Compound & Space group & Case & measured & Theory & Remark & Result \\
\hline
Zn$_2$GeSeS$_3$ & No. 8 & - & - & DFT-r2SCAN & - & theoretical lowest direct bandgap 2.667 eV \\
IrCu4Al5 & P4/m & - & - & LAK & - & mean atomic volume 13.3 Å³ per atom \\
Ca2CuS3 & Immm & - & - & r²SCAN+SOC & - & mean atomic volume 20.9 Å³ per atom \\
AgAlS$_2$ & No. 156 & - & - & DFT-r2SCAN & - & heat of formation -0.85 eV per atom \\
MgAuAs & No. 186 & - & - & DFT-PBEsol & - & lowest zone-center optical phonon frequency (negative if imaginary) 47.20 1/cm \\
TaNbPt3 & Cmcm & - & - & HSE12s & - & theoretical electronic band gap 0.00 eV \\
ScTaO$_4$ & No. 15 & -2.4% equibiaxial strain in (001) & - & DFT-r2SCAN & - & lowest zone-center optical phonon frequency (negative if imaginary) 126.1 1/cm \\
Y$_3$Zr$_3$Sb$_5$As & No. 8 & - & - & HSE12 & - & theoretical electronic band gap 0.00 eV \\
Li3NbO4 & I4/mmm & at 6 GPa & - & DFT-r2SCAN & without LO-TO splitting & maximum zone-center phonon frequency (no LO-TO splitting) 712 1/cm \\
SrHfPt & No. 129 & - & - & SevenNet-l3i5 (machine-learned potential) & without LO-TO splitting & maximum zone-center phonon frequency (no LO-TO splitting) 136 1/cm \\
BaPtF$_6$ & No. 166 & - & - & DFT-r2SCAN & doubtful & average electron effective mass 1.65 m_e \\
SrC$_2$-II & - & - & - & r²SCANh+SOC & - & theoretical electronic band gap 3.29 eV \\
InGa$_3$As$_4$ & No. 25 & - & In0.25Ga0.75As (alloy, F-43m): band gap = 1.18 eV (film, strained on GaAs, optical measurement) & DFT-HSE06 & - & theoretical lowest direct bandgap 0.889 eV \\
ZrGe & P63/mmc & - & ZrGe (Pnma): band gap = 0 eV (metallic, no gap) & DFT-HSE06 & - & theoretical electronic band gap 0.00 eV \\
Na$_3$HF$_2$ & No. 71 & - & - & DFT-r2SCAN & - & static k value 5.6 \\
AlInV2O8 & C2/m & - & - & DFT-r2SCAN & - & isotropic aggregate V$_S$ 3.720 km/s; Debye temperature from elastic constants 536.1 K \\
Cu$_2$CdPbSTe$_3$ & No. 8 & cell parameters taken from Cu$_2$CdGeSTe$_3$ & - & DFT-PBEsol & - & lowest zone-center optical phonon frequency (negative if imaginary) 20.69 1/cm \\
Cd$_3$ZnTeS$_3$ & No. 25 & - & - & MACE-MPA-0 (machine-learned potential) & - & heat of formation -0.61 eV per atom \\
ScPt2Ni & P4/mmm & - & - & SevenNet-l3i5 (machine-learned potential) & - & G$_H$ 68.34 GPa; isotropic Young's modulus in the Voigt–Reuss–Hill (VRH) scheme 183.1 GPa; elastic constant C$_{11}$ 262.1 GPa; elastic constant C$_{12}$ 157.6 GPa; elastic constant C$_{13}$ 150.7 GPa; elastic constant C$_{33}$ 267.0 GPa \\
ZrGeO$_4$ & No. 65 & under 6 GPa pressure & - & DFT-PBEsol & - & theoretical electronic band gap 1.45 eV \\
TiAl$_4$ & No. 166 & - & - & DFT-PBEsol & - & (ρλ)_c 23.77 10⁻¹⁶ Ω m² \\
Ga$_6$P$_3$As$_2$Sb & No. 156 & - & - & DFT-HSE06 & - & average electron effective mass 0.18 m_e \\
Y2Pd2CdHgGe4 & C222 & - & - & DFT-PBEsol & - & density of states within about 0.4 eV of the Fermi energy 0.266 states/eV per atom; highest Γ-point phonon frequency of the simulation cell 284.1 1/cm \\
Cd5S2Se3 & R3m & - & - & DFT-HSE06 & without LO-TO splitting & maximum zone-center phonon frequency (no LO-TO splitting) 290 1/cm \\
ScNi$_3$B$_2$ & No. 191 & - & - & HISS & - & mean atomic volume 10.2 Å³ per atom \\
SrZnSi & No. 194 & - & - & BEEF-vdW & - & heat of formation -0.44 eV per atom \\
RhIn$_6$ & No. 123 & - & - & DFT-PBEsol & without LO-TO splitting & maximum zone-center phonon frequency (no LO-TO splitting) 171 1/cm \\
A15 V3Ge & Pm-3n & - & formation enthalpy = -0.3659 eV/atom (cubic, 298 K) & DFT-HSE06 & - & heat of formation -0.44 eV per atom \\
Sc2TiGa & P4/mmm & - & - & DFT-r2SCAN & - & heat of formation -0.29 eV per atom \\
Rb$_3$K$_3$Te$_2$F$_2$ & No. 69 & - & - & DFT-PBEsol & - & static k value 10.5 \\
SrPtAl2 & R3m & - & - & DFT-r2SCAN & - & mean atomic volume 23.5 Å³ per atom \\
BaIrSiO$_6$ & No. 149 & uniaxial strain ∥ [11-20]: -1% & - & DFT-r2SCAN & - & cell parameter along the c axis 5.820 angstrom; mass per unit volume 6.066 g/cm^3; average nearest-neighbour interatomic distance 1.903 angstrom; minimum first-shell distance around O 1.786 angstrom; distance from oxygen to the furthest atom in its first coordination sphere 1.933 angstrom; avg. transverse strain ε$_T$ 0.349 % \\